Calculated properties

HISS gives a Si dangling bond (backed by three Si) near the interface of SiO2 on Si(001) (0.7 Å into the Si from interface 2, total charge 0, reaction: Si-H → bare Si + H in a nearby bond) (remark: one path at one site in one model; the same calculation in HSE06 missed its lab check) a ΔE‡ (forward) of 2.58 eV.